Simulation summary

According to RPBE-D3//r2SCAN+rVV10, GaMe2Cl adsorbed on α-cristobalite SiO2(101) with 4.9 single silanols per nm² (not dissociated, surface concentration 0.61E14 cm-2) (remark: the same calculation in r2SCAN+rVV10 missed its lab check; counts from the monomer, though the vapour can be largely dimers) has an adsorption energy, defined as E(adsorbate/surface) − E(surface) − E(free adsorbate) of -0.85 eV.
At the rev-vdW-DF2 level, cyclo[CH2CH2CH2CH2CH2CH] adsorbed on Ru(10-15) shows a minimum adsorbate–surface C–Ru distance of 2.14 Å, a minimum adsorbate–surface H–Ru distance of 1.86 Å, a maximum C–H bond distance in the adsorbate of 1.21 Å and a largest C-C bond length inside the adsorbate of 1.54 Å.
According to HSE06-D3(BJ)//r2SCAN+rVV10, bis(ethylcyclopentadienyl)ruthenium adsorbed on a full inhibitor layer of 3-hexyne (bound by hexyne + H* → C6H11*; 2.5 per nm²) on amorphous HfO2 surface with an OH density of 6.7 nm⁻² (surface cell area 1.19 nm²) (remark: not checked against measurements; one patch of a glass that a learned potential made) has a non-dissociative adsorption energy (negative if bound) of -0.75 eV.
At the ωB97M-V//PBE0-D3(BJ) level, the gas-phase reaction Mo(vinyl)F5 → MoF5 + vinyl (remark: not checked against measurements) shows a bond dissociation energy at 298 K (as an enthalpy) of 127.6 kJ mol⁻¹, a ΔG (298 K, 1 bar) of 69 kJ mol⁻¹, a ΔG (500 K, 1 bar) of 29 kJ mol⁻¹ and a ΔG (700 K, 1 bar) of -10 kJ mol⁻¹.
At the r2SCAN+rVV10 level, HCl on bare C-type (bixbyite) Y2O3(111) (coverage 0.52 per nm², reacted: split into Cl (on Y) and H (on O), 1 Cl-H bond opened) (remark: not checked against measurements; other products may be lower) shows a reactive adsorption energy from the gas (negative if exothermic) of -3.52 eV.
At the ωB97M-V//ωB97X-D3(BJ) level, the gas-phase dissociative ionization e⁻ + Mo(O)Et → MoO⁺ + C2H5 + 2 e⁻ (remark: not checked against measurements; a ground state's spin is unsure) shows a thermochemical onset at 0 K of 10.24 eV.
According to DFT-r2SCAN, chlorine substituting for oxygen in amorphous indium gallium zinc oxide (In:Ga:Zn = 5:1:3) (nearest neighbors of the original O atom: Zn (1.99 Å), In (2.08 Å), Zn (2.12 Å), In (2.19 Å), EF = EC, vs. ½Cl2 and ½O2) (remark: a learned potential made the glass; not checked against measurements; one site in one model; may include the glass's own relaxation) has a defect formation energy, q = +1 of 0.94 eV.
According to DFT-r2SCAN, a freestanding 0.46-nm-diameter nanowire oriented along the [10-10] direction of hexagonal TaN (P-6m2) (8-atom Ta4N4 repeat unit) (remark: not checked against measurements; partly reconstructed from the ideal cut) has a per-atom excess energy E_exc vs. bulk (0 K) of 1.681 eV/atom and an excess energy per unit nominal surface area at 0 K of 2.90 J/m².
According to DFT-HSE06, a regular Si-Si bond with added 2 F near the interface of Si4O5N2 on Si(001) (1.0 Å into the Si from interface 1) (remark: one site in one model; shallow levels aren't counted) has a single stable charge state over the full range of EF in the Si gap of 0.00 e.
At the r2SCAN+rVV10 level, CF4 adsorbed on amorphous Al2O3 with 7.2 F per nm² (not dissociated, surface concentration 0.90E14 cm-2) (remark: not checked against measurements; one small patch, and a learned potential made the glass; the surface is metastable, as it has a lower form) shows an adsorption energy, defined as E(adsorbate/surface) − E(surface) − E(free adsorbate) of -0.42 eV.
At the HSE06 on r2SCAN+rVV10 geometries level, a rutile cell of 8 TiO2 formula units in which 2 Ga and 2 Ta occupy Ti sites (energetically most favorable arrangement found, stress-free monoclinic cell (Cm)) (remark: not checked against measurements) shows a calculated band gap of 3.7 eV.
According to r2SCAN+rVV10, the polar Pca2₁ phase of HfO2 with 3.12 cat.% Co and compensating vacancies on 1.56% of O sites (zero stress, one Hf31CoO63 special quasirandom structure (SQS)) has an effective coordination number (ECN) of Co of 5.6, a mean bond distance of Co to its bonded neighbours of 2.114 Å, an effective coordination number (ECN) of Hf of 6.7, a mean bond distance of Hf to its bonded neighbours of 2.128 Å, an effective coordination number (ECN) of O of 3.4 and a mean bond distance of O to its bonded neighbours of 2.127 Å.
According to harmonic transition-state theory on optB88-vdW//rev-vdW-DF2, the elementary step MoBr4* → MoBr3* + Br* on β-Mo2N(001) (Mo/N termination) (remark: the same calculation in rev-vdW-DF2 missed its lab check on barriers; it probably has a faster way to split; a reactant or product has no intact minimum) has a decadic logarithm of the forward rate coefficient in s⁻¹ at 200 °C of 6.8, a decadic logarithm of the forward rate coefficient in s⁻¹ at 300 °C of 7.9, a decadic logarithm of the forward rate coefficient in s⁻¹ at 400 °C of 8.6 and a log10 γ at 300 °C, γ = reaction probability per gas-surface collision of 0.0.
At the transition-state theory on rev-vdW-DF2//r2SCAN+rVV10 level, the reaction [CH3O]* + Ru(PhEt)(Et-chd) → [CH3O]Ru(PhEt)* + Et-chd (Ru(PhEt)(Et-chd) = (1-ethyl-1,4-cyclohexadiene)(ethylbenzene)ruthenium) at a full inhibitor layer of trimethoxy(propyl)silane (bound by Si(nPr)(OMe)3 → SiC5H13O2* + CH3O*; 1.7 per nm²) on clean (100) surface of TiN (1.78 nm² supercell, gas pressure 10 Pa) (remark: not checked against measurements; a spectator ligand has slipped on or left its metal; from a constrained structure, not a true saddle; its electronic state is in doubt; with estimated vibrations) shows an activation energy for reaction out of the adsorbed state from the Arrhenius equation at 250 °C of 2.53 eV and a log10 of the surface reaction rate constant relative to the adsorbed state, k in s⁻¹, T = 250 °C of -10.4.
According to transition-state theory on RPBE//r2SCAN+rVV10, the etch step *WCl3 + *Cl → WCl4(g) (the W is an adatom, and takes Cl from the terrace) on W(110) with 5.3 Cl/nm² on the terrace (1.13 nm² supercell) (remark: not checked against measurements; the products lie above the transition state) has a log k (k in s⁻¹) for barrier crossing from the initial state at 25 °C of 0.0, a log k (k in s⁻¹) for barrier crossing from the initial state at 250 °C of 5.4 and a log k (k in s⁻¹) for barrier crossing from the initial state at 600 °C of 8.2.
According to PBE0-D3(BJ)/SMD//B3LYP-D4, the aqueous cleavage of the Si-O bond of Si(CH3)3-OSi(OH)3 (a cluster model of a silylated oxide or low-k film) by HF2⁻ with NH4⁺ (with 3 extra waters treated explicitly, 1 mol L⁻¹ preassembled etchant, direct pathway involving no adduct) (remark: this method missed its lab check) has a G(reactant complex) − G(separated reactants) at 25 °C of 9.4 kJ mol⁻¹, an activation free energy with respect to the isolated reactants at 25 °C (Si–O scission with Si–F formation and H transfer) of 86.3 kJ mol⁻¹ and a ΔGPC relative to isolated reactants (T = 25 °C) of 16.9 kJ mol⁻¹.
According to DFT-r2SCAN, tetragonal Hf2Hg (I4/mmm) (after r2SCAN structural relaxation) (remark: the lattice has imaginary phonons at 295 K in one or more functionals) has a ρ₀λ product along a (constant mean free path approximation) of 12.2 ×10⁻¹⁶ Ω m², a ρ₀λ product along c (constant mean free path approximation) of 23.5 ×10⁻¹⁶ Ω m² and a ρλ (constant λ, from direction-averaged σ) of 14.5 ×10⁻¹⁶ Ω m².
At the DFT-r2SCAN level, an O atom (bonded to 1 Ga and 2 Zn; 3.63 Å from the defect) at an O vacancy holding two H (charge +2; as one H on metal and a hydroxyl; the missing O was bonded to 3 In and 1 Zn; nearest metals In at 2.1 Å, In at 2.1 Å, In at 2.6 Å, Zn at 2.7 Å and Ga at 3.2 Å) in amorphous InGaZnO4 (cooled at 3 K/ps) (remark: not checked against measurements; a learned potential made the glass; without the cell's charged background, about 0.2 eV higher per unit of positive charge; with the core hole its sign may differ) shows an initial-state chemical shift of the O 1s binding energy from its mean in the defect-free film of -0.23 eV and an initial-state O 1s core-level binding energy shift relative to the same atom in the defect-free structure of 0.07 eV.
According to PBE0-D3(BJ)//ωB97X-D3(BJ), the gas-phase ion-pair formation e⁻ + SiH(vinyl) → Si(vinyl)⁺ + H⁻ + e⁻ (remark: not checked against measurements) has a thermochemical onset at 0 K of 9.31 eV.
At the r2SCAN+rVV10 level, a gain peak (mostly the antisymmetric C-H stretch of CH3 bonded to Si) in the infrared difference spectrum (after less before, reacting groups only, field normal to the surface, 20 cm-1 line width) of the step SiH3CH3(g) → SiH2CH3* + H* (at an adatom and the nearest rest atom (bare Si and bare Si)) on clean Si(111)-2×2 with adatoms (1.5 nm² cell) (remark: not checked against measurements; this method's intensities are noisy on Si and Ge, and weak ones by twofold or more; the product may have lower forms) shows an IR intensity increase ΔI per cell, as one line of the same peak height of 1.7 km/mol.
According to r2SCAN+rVV10 on rev-vdW-DF2 geometries, an ordered monolayer of the thiol C12H26S (R-SH → RS* + ½ H2, R = dodecyl) on bare Cu(100) (5.26 molecules per nm², 2 per cell) (remark: this kind of calculation missed its lab check; without the metal adatoms that real thiolates bind; such changes were mostly too negative) has a work function shift relative to the uncoated surface of -1.87 eV.
According to rev-vdW-DF2, an adlayer of CH3 on Si-terminated tetragonal WSi2(112) (1.24 nm² cell) has a work function for an areal density of 0.8 adsorbates per nm² of 4.46 eV, a Δq_Bader per adsorbate (mean, negative for electron gain) at 0.8 nm⁻² of -0.63 e, a work function for an areal density of 3.2 adsorbates per nm² of 4.16 eV, a Δq_Bader per adsorbate (mean, negative for electron gain) at 3.2 nm⁻² of -0.64 e, a work function for an areal density of 4.8 adsorbates per nm² of 4.12 eV and a Δq_Bader per adsorbate (mean, negative for electron gain) at 4.8 nm⁻² of -0.65 e.
According to DFT-r2SCAN, substitutional bismuth on the tantalum site in B-Ta2O5 has a shortest Bi–O separation, defect charge +2 of 2.00 Å, an off-center distance of the Bi dopant, charge state +2 of 0.27 Å, a shortest Bi–O separation, defect charge +1 of 2.05 Å, an off-center distance of the Bi dopant, charge state +1 of 0.11 Å, a shortest Bi–O separation, defect charge 0 of 2.02 Å and an off-center distance of the Bi dopant, charge state 0 of 0.04 Å.
At the HSE06 on r2SCAN geometries level, an In atom (bonded to 5 O at 2.08 to 2.27 Å) in non-crystalline In–Ga–Zn oxide with [In]:[Ga]:[Zn] = 1:2:1 (sample 1, generated by quenching, no defect introduced) (remark: such values missed their lab check, which had only other elements; a learned potential made the glass) shows a QCC C_Q for In-115 of -172 MHz.
At the harmonic transition-state theory on r2SCAN+rVV10//rev-vdW-DF2 level, the reaction Al(CH2CHCH2)(N(CH3)2)2* → Al(N(CH3)2)2* + CH2CHCH2* on Al/Co-terminated CoAl(110) (remark: the same calculation in rev-vdW-DF2 missed its lab check on barriers; the program warned about an electronic state; the slab's lower magnetic state isn't used) shows a decadic logarithm of the forward rate coefficient in s⁻¹ at 200 °C of 11.9, a decadic logarithm of the forward rate coefficient in s⁻¹ at 300 °C of 12.3 and a decadic logarithm of the forward rate coefficient in s⁻¹ at 400 °C of 12.5.
According to RPBE + transition-state theory with a kT/h prefactor, an O vacancy near the interface of amorphous Al2O3 on amorphous InGaZnO4 (0.6 Å into the amorphous Al2O3 from interface 1, total charge 0, reaction: the O vacancy + H2 → 2 H on its cations) (remark: one path at one site in one model; may include a change elsewhere in the stack; its electrons have left the vacancy; not checked against measurements) has a log10 k_−1 (k_−1 in s⁻¹, reverse step, ZPE-corrected) at 125 °C of -1.7 and a log10 k_−1 (k_−1 in s⁻¹, reverse step, ZPE-corrected) at 400 °C of 4.5.
At the scalar-relativistic ωB97M-V level, an isolated pair of neutral Si and Ca atoms (lowest electronic state found, relative to the separate atoms) (remark: not checked against measurements) shows a pair potential V(r) at r = 0.45 Å of 897.3 eV, a pair potential V(r) at r = 0.5 Å of 667.7 eV, a pair potential V(r) at r = 0.6 Å of 399.6 eV, a pair potential V(r) at r = 0.7 Å of 260.8 eV, a pair potential V(r) at r = 0.8 Å of 180.1 eV and a pair potential V(r) at r = 0.9 Å of 122.8 eV.
At the RPBE level, a 5-atom Ir cluster on bare TaC(100) (lowest form found, unreacted with the surface) (remark: the same calculation in r2SCAN+rVV10 missed its lab check; a larger cell may hold a lower, longer shape) shows a cluster binding energy per atom vs. separated adatoms on the surface (positive = bound) of 0.69 eV, an energy to remove one atom from the cluster as an isolated adatom of 0.97 eV, an energy per atom relative to the bulk metal of 0.85 eV, an energy released per atom on forming the adsorbed cluster from free gas-phase atoms (positive if exothermic) of 5.68 eV and an E_3 + E_2 − EN (adsorbed clusters, N the total number of atoms) of 0.86 eV.
At the rev-vdW-DF2 level, single In atom on freestanding pristine monolayer 1H-TaS2 (remark: not checked against measurements) shows a barrier to cross the sheet from its landing position of 5.58 eV.
According to DFT-HSE06, orthorhombic CaAg (Cmcm) (at the r2SCAN equilibrium geometry, lattice constants ordered a < c < b) has a ρ₀λ product along a (constant mean free path approximation) of 18.0 ×10⁻¹⁶ Ω m², a b-axis ρ₀λ figure of merit in the constant-mean-free-path approximation of 15.1 ×10⁻¹⁶ Ω m², a ρ₀λ product along c (constant mean free path approximation) of 10.2 ×10⁻¹⁶ Ω m² and a ρλ (constant λ, from direction-averaged σ) of 13.7 ×10⁻¹⁶ Ω m².
At the harmonic transition-state theory on RPBE//rev-vdW-DF2 level, the conversion of Ir(acac)3 adsorbed on Ir(111) to surface-bound Ir(CH3C(O)CC(CH3)O)(acac)2 plus one hydrogen adatom (acac: acetylacetonate) shows a log10 of the site-normalized backward rate constant in s⁻¹ at unit coverages, 300 °C of 9.3 and a log10 γ at 300 °C, γ = reaction probability per gas-surface collision of -26.2.
At the scalar-relativistic ωB97M-V level, an isolated pair of neutral Na and In atoms (lowest electronic state found, head-on collision, by centre-of-mass energy) (remark: not checked against measurements) shows a classical turning point at 1000 eV of 0.508 Å and a classical turning point at 3000 eV of 0.3382 Å.